Computed values

We ran DFT (r2SCAN) on sodium scandium bromide (NaScBr4) (space group No. 15) and found that its D_calc is 3.31 g cm⁻³ and its cohesive energy (E_coh) is 3.59 eV atom⁻¹.
When rubidium indium telluride (RbInTe2) (space group No. 140) is calculated with r2SCAN+rVV10, the D_calc is 5.27 g cm⁻³, the energy relative to competing phases is -85 meV atom⁻¹ and the cohesive energy (E_coh) is 3.02 eV atom⁻¹.
When KSr2SbI2 (space group No. 164) is calculated with DFT (r2SCAN), the D_calc is 3.94 g cm⁻³, the energy relative to competing phases is 1 meV atom⁻¹ and the cohesive energy (E_coh) is 3.21 eV atom⁻¹.
When intermetallic Th2ReOs3 (space group No. 38) is calculated with DFT (r2SCAN), the D_calc is 17.58 g cm⁻³, the cohesive energy (E_coh) is 7.53 eV atom⁻¹ and the DOS at E_F is 0.647 per eV per atom.
We ran r2SCAN+rVV10 on BaBiO2I (space group C2/m) and found that its D_calc is 6.81 g cm⁻³, its energy relative to competing phases is 18 meV atom⁻¹ and its cohesive energy (E_coh) is 4.43 eV atom⁻¹.
When calcium nitride (Ca7N) (space group No. 148) is calculated with r2SCAN+rVV10, the D_calc is 1.77 g cm⁻³, the energy relative to competing phases is 15 meV atom⁻¹, the cohesive energy (E_coh) is 2.87 eV atom⁻¹ and the DOS at E_F is 0.92 per eV per atom.
When lithium cobalt sulfide (LiCo3S4) (space group No. 121) is calculated with DFT (r2SCAN), the D_calc is 3.60 g cm⁻³, the cohesive energy (E_coh) is 4.07 eV atom⁻¹ and the DOS at E_F is 0.33 per eV per atom.
When rubidium indium sulfide (RbInS2) (space group No. 140) is calculated with DFT (r2SCAN), the D_calc is 3.94 g cm⁻³.
We ran r2SCAN+rVV10 on CsHg4Cl5 (space group Cm) and found that its D_calc is 5.93 g cm⁻³, its energy relative to competing phases is 37 meV atom⁻¹ and its cohesive energy (E_coh) is 2.05 eV atom⁻¹.
We ran r2SCAN+rVV10 on sodium indium telluride (NaInTe2) (space group No. 72) and found that its D_calc is 5.27 g cm⁻³ and its cohesive energy (E_coh) is 2.93 eV atom⁻¹.
We ran DFT (r2SCAN) on LaCoGe (space group P4/nmm) and found that its D_calc is 7.08 g cm⁻³, its energy relative to competing phases is 37 meV atom⁻¹, its cohesive energy (E_coh) is 4.78 eV atom⁻¹ and its DOS at E_F is 0.43 per eV per atom.
We ran DFT (PBE) on tetragonal Pt2MnGa and found that its D_calc is 14.37 g cm⁻³, its energy relative to competing phases is 28 meV atom⁻¹, its cohesive energy (E_coh) is 4.92 eV atom⁻¹ and its DOS at E_F is 0.26 per eV per atom.
When cesium indium tin bromide (CsInSn2Br6) (space group No. 26) is calculated with r2SCAN+rVV10, the D_calc is 4.49 g cm⁻³, the energy relative to competing phases is 47 meV atom⁻¹ and the cohesive energy (E_coh) is 2.98 eV atom⁻¹.
When sodium cobalt oxide (Na2CoO3) (space group No. 36) is calculated with r2SCAN+U+rVV10, the D_calc is 3.06 g cm⁻³.
When zinc aluminum sulfide (ZnAl2S4) (space group No. 227) is calculated with DFT (r2SCAN), the D_calc is 3.27 g cm⁻³, the energy relative to competing phases is -27 meV atom⁻¹ and the cohesive energy (E_coh) is 4.13 eV atom⁻¹. As measured, it has a density of 3.25 g/cm³ (spinel, experimental density).
We ran optB86b-vdW on Pb2SnIF5 (space group No. 99) and found that its D_calc is 7.22 g cm⁻³ and its energy relative to competing phases is -4 meV atom⁻¹.
When strontium tungsten phosphide (SrW2P2) (space group No. 139) is calculated with DFT (PBE), the D_calc is 8.60 g cm⁻³, the cohesive energy (E_coh) is 5.53 eV atom⁻¹ and the DOS at E_F is 0.53 per eV per atom.
When intermetallic Ni9Ga7 (space group No. 139) is calculated with DFT (r2SCAN), the D_calc is 8.97 g cm⁻³, the energy relative to competing phases is 28 meV atom⁻¹, the cohesive energy (E_coh) is 4.22 eV atom⁻¹ and the DOS at E_F is 0.55 per eV per atom.
We ran DFT (r2SCAN) on Ca18B7N7F36 (space group No. 143) and found that its D_calc is 2.97 g cm⁻³, its energy relative to competing phases is 32 meV atom⁻¹ and its cohesive energy (E_coh) is 5.77 eV atom⁻¹.
We ran DFT (r2SCAN) on CaCu5-type ThFe5 and found that its D_calc is 9.27 g cm⁻³, its energy relative to competing phases is 17 meV atom⁻¹, its cohesive energy (E_coh) is 4.86 eV atom⁻¹ and its DOS at E_F is 0.70 per eV per atom.
We ran DFT (PBE) on iron aluminum fluoride (FeAlF5) (space group No. 71) and found that its D_calc is 3.44 g cm⁻³, its energy relative to competing phases is 35 meV atom⁻¹ and its cohesive energy (E_coh) is 4.83 eV atom⁻¹.
When lanthanum platinum boride (LaPt3B) (space group No. 221) is calculated with DFT (PBE), the D_calc is 14.07 g cm⁻³, the energy relative to competing phases is 215 meV atom⁻¹, the cohesive energy (E_coh) is 6.10 eV atom⁻¹ and the DOS at E_F is 0.66 per eV per atom.
When potassium gold germanide (K4Au7Ge2) (space group No. 166) is calculated with DFT (r2SCAN), the D_calc is 8.14 g cm⁻³, the energy relative to competing phases is -42 meV atom⁻¹, the cohesive energy (E_coh) is 3.08 eV atom⁻¹ and the DOS at E_F is 0.24 per eV per atom.
When V2Ru (space group I4/mmm) is calculated with DFT (r2SCAN), the D_calc is 8.52 g cm⁻³, the cohesive energy (E_coh) is 5.59 eV atom⁻¹ and the DOS at E_F is 0.67 per eV per atom.
When intermetallic Sc3CoRuGa4 (space group No. 174) is calculated with DFT (r2SCAN), the D_calc is 6.47 g cm⁻³, the energy relative to competing phases is 27 meV atom⁻¹, the cohesive energy (E_coh) is 4.45 eV atom⁻¹ and the DOS at E_F is 0.48 per eV per atom.
We ran DFT (r2SCAN) on Cs5Pt4Tl (space group I4mm) and found that its D_calc is 4.92 g cm⁻³, its cohesive energy (E_coh) is 2.69 eV atom⁻¹ and its DOS at E_F is 0.191 per eV per atom.
When Rb2CuCl4 (space group I4/mmm) is calculated with r2SCAN+rVV10, the D_calc is 3.32 g cm⁻³, the energy relative to competing phases is 12 meV atom⁻¹, the cohesive energy (E_coh) is 3.26 eV atom⁻¹ and the DOS at E_F is 0.13 per eV per atom.
We ran DFT (r2SCAN) on CaSiN2 (space group P212121) and found that its D_calc is 3.35 g cm⁻³, its energy relative to competing phases is 16 meV atom⁻¹ and its cohesive energy (E_coh) is 5.51 eV atom⁻¹.
We ran DFT (r2SCAN) on intermetallic MnCo2 (space group No. 65) and found that its D_calc is 8.22 g cm⁻³, its cohesive energy (E_coh) is 4.38 eV atom⁻¹ and its DOS at E_F is 0.24 per eV per atom.
When lutetium indium hydride (Lu2InH) (space group No. 119) is calculated with DFT (r2SCAN), the D_calc is 9.70 g cm⁻³, the energy relative to competing phases is -6 meV atom⁻¹, the cohesive energy (E_coh) is 3.94 eV atom⁻¹ and the DOS at E_F is 0.38 per eV per atom.
We ran DFT (PBE) on TiSi2 (space group Pnma) and found that its D_calc is 3.94 g cm⁻³, its energy relative to competing phases is 81 meV atom⁻¹, its cohesive energy (E_coh) is 5.28 eV atom⁻¹ and its DOS at E_F is 0.18 per eV per atom. When TiSi2 (orthorhombic, pseudo-tetragonal) is measured, the density is 3.85 g/cm³ (X-ray density).
When molybdenum rhodium boride (MoRhB) (space group No. 62) is calculated with DFT (r2SCAN), the D_calc is 9.99 g cm⁻³, the energy relative to competing phases is 89 meV atom⁻¹, the cohesive energy (E_coh) is 6.09 eV atom⁻¹ and the DOS at E_F is 0.41 per eV per atom.